* InAsTe (Pnma): r2SCAN+rVV10 volume 30.4 Å³/atom
* (10-13)-oriented Zr₃C₂N surface (P-3m1): r²SCAN surface energy 2.00 J/m2